We ran an optimally tuned hybrid (PBE-based) on LuLiS2 (No. 166) and found that its tuned fraction of short-range exact exchange is 30.9 % and its spread Ω of the Wannier function used in the optimal tuning is 2.20 Å².